crystal	symmetry	system	functional	workfunction [eV]
In₃MgSc₄ (221)	No. 51	-	r²SCAN	3.85
NaTa3N5	Cmcm	(010) surface	r²SCAN	2.04
Zr₂YN₂ (105)	No. 71	-	r²SCAN	2.82
Zr₄AlN₃ (10-12)	No. 194	-	r²SCAN	3.05
Nd2SnTe	I41/amd	(001) surface	r²SCAN	3.72
CuRhV₆ (221)	No. 200	-	r²SCAN	4.01
MoGe2	Pnma	(102) surface	r²SCAN	4.47
Cd₅Ag₆Sr₃ (001)	No. 71	-	r²SCAN	2.97
MnFeGa2	I4/mmm	(111) surface	r2SCAN+rVV10	4.37
Sc₃Se (023)	No. 63	-	r²SCAN	3.46
BiAg₂Ba₅ (102)	No. 140	-	r²SCAN	2.43
Nb₂C (102)	No. 60	-	r²SCAN	4.39
GaNbZr (10-10)	No. 194	-	r²SCAN	3.75
Ti3Si	P42/n	(100) surface	PBEsol	3.83
La₃CSb (11-20)	No. 194	-	r²SCAN	2.81
BiSr₂O₄ (011)	No. 55	-	r²SCAN	3.59
IrMn₃ (10-10)	No. 194	-	r²SCAN	4.35
TaHf₄N₅ (100)	No. 87	-	r²SCAN	2.69
AlHf₄Si (310)	No. 97	-	r2SCAN+rVV10	3.86
PtBaSi (100)	No. 198	-	r²SCAN	2.89
RuMoNb₆ (01-15)	No. 166	-	r2SCAN+rVV10	4.19
Nb₂ScO₆ (110)	No. 136	-	r²SCAN	4.45
AlRu₂Sc (101)	No. 123	-	r²SCAN	3.99
Al₂GaNi₂ (01-11)	No. 164	no spin	r²SCAN	4.42